{"compound": "GeSi13", "space_group": "R3", "system": "neutral Cu interstitial, 28-atom cell, Si-rich", "method": "LDA", "remark": "doubtful: it includes the strain energy of another functional's geometry", "E_form [eV]": 1.31}